First-principles data

We ran r2SCAN+rVV10 on HgS (#62) (temperature: 300) and found that its lattice thermal conductivity along c at 300 K by the Boltzmann equation in r2SCAN is 0.91 W/(m K).
When AlY3Si5 (#109) (spin-orbit: if heavy) is calculated with anisotropic Eliashberg theory in r2SCAN, the superconducting temperature by anisotropic Eliashberg theory in r2SCAN, with any correction for spin-orbit coupling is 5.6 K.
We ran DFT (r2SCAN) on GaInCdGeN4 (#1) and found that its volume is 13.2 Å³/atom.
When LuGaB2O6 (#148) is calculated with r2SCANh, the calculated band gap is 6.70 eV.
When BeRh2Ti (#225) is calculated with DFT (r2SCAN), the net magnetic moment is 0.00 μB/atom.
We ran Meep, on r2SCAN with the gap of HSE06 on Ti3MgLa2Ba2O12 (#166) and found that its efficiency of a flat lens's zone at 532 nm is 44 %.
When WNF (#186) is calculated with r2SCAN+rVV10, the density is 9.93 g/cm³, the energy above competing phases is 553 meV/atom, the cohesive energy is 5.62 eV/atom and the states at Fermi level is 0.16 per eV per atom.
When Be2Zr3ScB6 (#191) is calculated with DFT (r2SCAN), the shear modulus is 192 GPa and the Young's modulus is 433 GPa.
When Na2CeNiO4 (P4122) is calculated with r2SCAN+U, the calculated least direct gap is 2.02 eV.
When Sc3SeS3 (#9) is calculated with r2SCAN, from the Fermi surface, the mean plasma frequency is 3.02 eV.
When SnCdRu4Ta2 (#141) is calculated with hybrid DFT (HSE06), the calculated least direct gap is 0.30 eV.
We ran the Boltzmann equation for a metal (r2SCAN, scaled by Ziman's formula, with PBEsol's spin-orbit correction) on Ta3WOs (I4mm) (spin-orbit: if heavy) and found that its phonon-limited resistivity at 77 K by Ziman's formula in r2SCAN, with any correction for spin-orbit coupling is 1.09 μΩ cm.
When InCsTe2 (#15) is calculated with r2SCAN+rVV10, the calculated band gap is 1.91 eV. In the lab, InCsTe2 (I4/mcm) shows a band gap of 2.16 eV.
When Li3BO (#166) (spin-orbit: if heavy) is calculated with DFT (r2SCAN), the logarithmic mean energy of the phonons that couple in r2SCAN, with any correction for spin-orbit coupling is 65.0 meV, the London penetration depth without defects in r2SCAN, with any correction for spin-orbit coupling is 103 nm, the coherence length without defects in r2SCAN, with any correction for spin-orbit coupling is 131 nm, the spread of the superconducting gap over the Fermi surface in r2SCAN, with any correction for spin-orbit coupling is 172 % and the product of λ and the phonons' mean square energy in r2SCAN, with any correction for spin-orbit coupling is 2303 meV².
When PrNa3N (#129) (spin-orbit: if heavy) is calculated with DFT (r2SCAN), the resistivity at 300 K of a square wire 8 nm wide in r2SCAN, with any correction for spin-orbit coupling is 18.5 μΩ cm.
We ran r2SCAN+rVV10 on CuC2N3(110) (#63) and found that its ionization energy is 5.73 eV.